Computed values

An O atom (bonded to 4 In; 2.97 Å from the defect) at an O vacancy (charge 0; the missing O was bonded to 2 In and 1 Ga; nearest metals In at 2.4 Å, In at 2.5 Å, Ga at 3.1 Å, Ga at 3.4 Å and In at 3.5 Å) in InGaZnO4 (amorphous, low density, 5.24 g/cm³) was studied in DFT-r2SCAN (remark: such values missed their lab check; a learned potential made the glass), where its oxygen-17 quadrupolar coupling C_Q equals -2.69 MHz and its asymmetry parameter η of the electric field gradient tensor equals 0.83. Within transition-state theory on optB88-vdW//r²SCAN+rVV10, BCl3 adsorbed on dried a-SiO2 with strained, exposed Si sites and 1.4 free OH/nm² (surface cell area 1.45 nm², p = 10 Pa) (remark: not checked against measurements; one patch of a glass that a learned potential made; the slab has a lower form) is found to have a log10 θ_mol,eq (fractional, non-reactive) at 250 °C of -7.7. WI* on Si-terminated t-WSi2(112) was studied in r²SCAN+rVV10//rev-vdW-DF2 (remark: the same calculation in rev-vdW-DF2 missed its lab check), where its energy of formation from W(s), HI(g) and H2(g) equals -1.30 eV. Within DFT-HSE06, hydrogen interstitial close to the amorphous SiO2/amorphous InGaZnO4 interface (depth 0.3 Å in a-SiO2 from interface 2, 1 O bonds at charge +1, 1 In + 1 Zn bonds at charge -1, Fermi level at the a-InGaZnO4 valence-band maximum, referenced to H2 molecules) (remark: one site in one model; the H stays a proton, with its electrons on the stack's own atoms; a charge may be bound only by the small cell; not checked against measurements) is found to have a defect formation energy in charge state 0 of 0.39 eV.